{"formula": "Al2PAs", "sg": "Cm, no. 8", "xc": "RPBE+D3", "remark": "doubtful", "average electron effective mass [m0]": 0.33}
{"formula": "AlSc2N3", "sg": "C2/m, no. 12", "case": "C2/m order with 44% unlike pairs", "xc": "r2SCAN", "heat of formation [eV/atom]": -1.88}